| Crystal | Space group | Theory | Result |
|---|---|---|---|
| cubic MgVF6 | Fm-3m | LDA | net magnetization 0.12 μB per atom |
| tetragonal niobium disulphide | I4_1/a | GGA-PBEsol | mean atomic volume 20.0 Å³/atom |